{"compound": "monoclinic InAl7N8", "space_group": "Cm", "system": "interstitial Mo atom, ordered phase of the alloy", "method": "DFT-r2SCAN", "remark": "this charge state isn't settled", "distance from the Mo atom to its nearest neighbour, N (charge +4) [Å]": 1.79}
{"compound": "h-boron nitride", "system": "Mo-on-B substitution", "method": "DD-RSH-CAM", "distance from the Mo atom to its nearest neighbour, N (charge -1) [Å]": 1.96, "displacement of the Mo atom from the lattice site (charge -1) [Å]": 1.38, "distance from the Mo atom to its nearest neighbour, N (charge -2) [Å]": 2.02, "displacement of the Mo atom from the lattice site (charge -2) [Å]": 1.44}
{"compound": "monoclinic ScAl7N8", "space_group": "Cm", "system": "Mo-on-Al substitution, ordered alloy, Wyckoff position 2a, coordinated by 4 N at an average distance of 1.91 Å", "method": "DFT-r2SCAN", "distance from the Mo atom to its nearest neighbour, N (charge +3) [Å]": 1.85, "displacement of the Mo atom from the lattice site (charge +3) [Å]": 0.04, "distance from the Mo atom to its nearest neighbour, N (charge +2) [Å]": 1.91, "displacement of the Mo atom from the lattice site (charge +2) [Å]": 0.13, "distance from the Mo atom to its nearest neighbour, N (charge +1) [Å]": 1.96, "displacement of the Mo atom from the lattice site (charge +1) [Å]": 0.26}
{"compound": "monoclinic GaAl7N8", "space_group": "Cm", "system": "Mo-on-Al substitution, ordered compound, not a random alloy, Wyckoff site 4b, 4 × N at d_avg = 1.89 Å", "method": "DFT-HSE06", "distance from the Mo atom to its nearest neighbour, N (charge +3) [Å]": 1.84, "displacement of the Mo atom from the lattice site (charge +3) [Å]": 0.03, "distance from the Mo atom to its nearest neighbour, N (charge +2) [Å]": 1.90, "displacement of the Mo atom from the lattice site (charge +2) [Å]": 0.07, "distance from the Mo atom to its nearest neighbour, N (charge +1) [Å]": 1.96, "displacement of the Mo atom from the lattice site (charge +1) [Å]": 0.13}